Rh(EtCp)(CO)2 adsorbed on Rh(111) precovered with 10.2 H per nm², 1.57 nm² cell; rev-vdW-DF2; shortest bond from adsorbate Rh to surface Rh 2.64 Å; minimum bond length from adsorbed-species carbon to surface rhodium 1.93 Å; longest carbon-carbon bond length in the adsorbate 1.53 Å; max. Rh-C bond length (adsorbate) 2.31 Å; length of the C–O bond in the adsorbed state 1.18 Å